AgAcOS (#129) by DFT-r2SCAN → m_h* (harmonic average over directions) 0.592 mₑ
Ga5In2P4As3 (#8) by DFT-PBEsol → m_h* (harmonic average over directions) 0.129 mₑ
NbAg2LiSe3S (#8) by optB88-vdW → m_h* (harmonic average over directions) 0.807 mₑ, ΔE_mix vs. P-42m LiAg2NbSe4 and P-42m LiAg2NbS4 -2.416 meV/atom
CdPbBaO2Br2 (#8) by DFT-r2SCAN → m_h* (harmonic average over directions) 2.105 mₑ
BAl2P2As (#119) by mTASK → m_h* (harmonic average over directions) 0.321 mₑ
Zn4SSeTe2 (#111) by DFT-PBEsol → m_h* (harmonic average over directions) 0.208 mₑ, G_H 26.91 GPa, VRH Young's modulus 70.09 GPa, elastic constant C11 82.72 GPa, elastic constant C12 47.85 GPa
NaKRbSb (#216) by DFT-PBEsol → m_h* (harmonic average over directions) 0.274 mₑ, G_H 7.96 GPa, VRH Young's modulus 20.58 GPa, elastic constant C11 26.15 GPa, elastic constant C12 11.82 GPa
Cs2Sb2SeTe3 (#1) by MS0 (remark: doubtful) → m_h* (harmonic average over directions) 1.978 mₑ
KB2BiO6 (R-3) by r2SCAN+D3(BJ) (remark: doubtful) → m_h* (harmonic average over directions) 4.058 mₑ
Al2La2Se3S (#8) by BEEF-vdW → m_h* (harmonic average over directions) 0.342 mₑ, G_H 34.98 GPa, VRH Young's modulus 87.07 GPa, highest Gamma-point phonon wavenumber of the calculated cell 322.4 cm-1, ΔE_mix vs. Pm LaAlSe2 and Pm LaAlS2 15.82 meV/atom, isotropic Poisson ratio (VRH) 0.244
BiCaS2Br (#12) by rev-vdW-DF2 → m_h* (harmonic average over directions) 2.314 mₑ, G_H 19.10 GPa, VRH Young's modulus 48.51 GPa, isotropic Poisson ratio (VRH) 0.270, polycrystalline P-wave velocity 3.541 km/s
YBiF6 (#225) by DFT-PBEsol → m_h* (harmonic average over directions) 0.758 mₑ, G_H 26.26 GPa, VRH Young's modulus 70.28 GPa, isotropic Poisson ratio (VRH) 0.338
Mg2NaKGe4O10F2 (#12) by DFT-PBEsol (remark: doubtful) → m_h* (harmonic average over directions) 3.113 mₑ
AlAgSe2O8 (#12) by DFT-r2SCAN (remark: doubtful) → m_h* (harmonic average over directions) 5.186 mₑ
Pb3SnCl8 (#8) by mBJ (remark: doubtful) → m_h* (harmonic average over directions) 3.506 mₑ
ordered Mg0.75Cd0.25O (#65) by BEEF-vdW (remark: doubtful) → m_h* (harmonic average over directions) 1.486 mₑ